Y3Fe2Al3O12 (Ia-3d) by r²SCAN+U => ΔHf -3.23 eV atom⁻¹
K2ZnGe3 (P6/mmm) by DFT (r2SCAN) => modulus of rigidity 24 GPa, Young's modulus 59 GPa
CeNi4In (F-43m) by DFT (r2SCAN) (remark: the magnetic order is undecided) => net spin moment 0.06 μ_B/atom
Li5OCl3 (P4/mmm) by DFT (r2SCAN) => modulus of rigidity 28.9 GPa, Young's modulus 71 GPa